{"formula": "O vacancy with added S near the amorphous HfO2/amorphous InGaZnO4 interface", "case": "5.7 Å from interface 1 on the amorphous HfO2 side", "xc": "HSE06 hybrid DFT", "remark": "one site in one model; one charge is only metastable; the passivant doesn't stay bonded at the defect; includes a wider rearrangement of the stack; an unsure charge correction; its depth differs with its charge; this method missed its lab check", "transition level above valence band of amorphous InGaZnO4 (+6/+5) [eV]": 3.92}
{"formula": "extra Be atom in organosilicate glass (SiCOH), CH2 bridge fraction 25%", "case": "charge state q = +1, lowest-energy site per supercell, averaged over supercells", "xc": "r2SCAN meta-GGA", "remark": "the glass is a bond-switching model", "Bader charge of Be [e]": 1.52, "net spin moment [μB]": 1}
{"formula": "cyclo[C(CH3)(SiI3)CHCHCHCH] adsorbed on Si-terminated ZrSi2(021) (axes c < a < b)", "xc": "detailed balance with unit sticking on optB88-vdW//rev-vdW-DF2", "remark": "the same calculation in rev-vdW-DF2 missed its lab check on binding energies", "log10 of the desorption rate constant in s⁻¹ (200 °C)": 6.2, "log10 of the desorption rate constant in s⁻¹ (300 °C)": 8.6, "log10 of the desorption rate constant in s⁻¹ (400 °C)": 10.2}
{"formula": "CdTe:Sb (F-43m, N_Sb = 4.5×10²⁰ cm⁻³, 3.12% of Te sites)", "case": "neutral dopants in a periodic supercell, lattice constants fixed at the undoped r2SCAN+rVV10 values, without SOC", "xc": "TASK on r²SCAN geometries", "remark": "not checked against measurements", "Fermi level below the valence band edge [eV]": 0.092, "Fermi level below the conduction band edge [eV]": 1.967}
{"formula": "ZrSiO4", "sg": "I41/amd", "case": "F on O's site next to interstitial H, charge -1, spin 1/2, about C1 symmetry, nucleus: O with 1 Si at 1.61 Å and 2 Zr at 2.19 Å, 2.19 Å from the atom with the most spin, the lower in isotropic coupling's size of 2 such", "xc": "r²SCAN on HSE06 geometries", "net spin on the atom (in its Voronoi cell) [electrons]": 0.032}
{"formula": "ordered Hf0.5Zr0.5O2", "sg": "Cmmm", "case": "Rh atom occupying a Zr lattice site", "xc": "DD-RSH-CAM", "remark": "this charge state isn't settled", "distance from the Rh atom to its nearest neighbour, O (charge +3) [Å]": 1.91, "displacement of the Rh atom from the lattice site (charge +3) [Å]": 0.08, "distance from the Rh atom to its nearest neighbour, O (charge +1) [Å]": 1.91, "displacement of the Rh atom from the lattice site (charge +1) [Å]": 0.00, "distance from the Rh atom to its nearest neighbour, O (charge 0) [Å]": 1.98, "displacement of the Rh atom from the lattice site (charge 0) [Å]": 0.00}
{"formula": "(Na, Ta) co-substituted perovskite SrTiO3 (1 Na on Sr sites and 1 Ta on Ti sites per 8 formula units)", "case": "Cm (No. 8), one SQS, σ_ij = 0", "xc": "r²SCAN+rVV10", "remark": "not checked against measurements", "mean bond length of Ta [Å]": 1.970, "shortest bond of Ta [Å]": 1.935, "effective coordination number of Ta": 6, "largest displacement of Ta from its ideal site [Å]": 0.05, "largest displacement of O from its ideal site [Å]": 0.31}
{"formula": "NH2/NH-terminated β-Si3N4(0001) (6.0 and 6.0 nm⁻², respectively)", "case": "one impact of a neutral 50 eV Ar atom, along the normal, aimed 0.1 Å from the highest Si atom, closest distance of the line 0.52 Å to H 0.9 Å above the top and 0.98 Å to N at the top, with the slab at 0 K, depths taken from the host's highest atom, positive beneath, negative above", "xc": "r²SCAN molecular dynamics", "remark": "one trajectory, not a mean", "kinetic energy of the slab (at 29.3 fs) [eV]": 15.76, "kinetic energy of the slab (at 31.8 fs) [eV]": 16.38, "kinetic energy of the slab (at 60 fs) [eV]": 17.57, "kinetic energy of the slab (at 93.5 fs) [eV]": 16.73, "kinetic energy of the slab (at 124.1 fs) [eV]": 16.74, "kinetic energy of the slab (at 155.5 fs) [eV]": 14.76}
{"formula": "the gas-phase dissociative electron attachment e⁻ + TeH(OtBu) → Te(OtBu)⁻ + H", "xc": "PBE0-D3(BJ)//ωB97X-D3(BJ)", "remark": "not checked against measurements", "thermochemical threshold energy at 0 K [eV]": 0.75}
{"formula": "(-111) facet of HfF4", "case": "ligand transfer F* + Si(CH3)4 → CH3* + SiF(CH3)3, which hands CH3 to a top Hf atom (originally bonded to 6 F), 1.78 nm² slab cell", "xc": "r²SCAN+rVV10", "length of the new C-Hf bond in the product [Å]": 2.17}
{"formula": "cubic Y2O3", "sg": "Ia-3", "case": "vacancy of Y, on the Y site with 6 O neighbours at a mean 2.28 Å, net spin 0 μB at charge -1 and 1 μB at charge -2, in a metastable form at charge -1", "xc": "r2SCAN meta-GGA", "remark": "one charge is never the lowest (negative U); a lower electronic state was found; such energies were too low in their lab check", "vertical emission energy if radiative (electron capture at charge -1) [eV]": 4.00}
{"formula": "the reaction SiOCH(CH3)2* → CH3CH(CH3)O* + Si* on Si/Ti-terminated C54-TiSi2(131) (axes a < b < c)", "xc": "optB88-vdW//rev-vdW-DF2", "remark": "not checked against measurements", "reaction energy (each species adsorbed separately) [eV]": -0.46}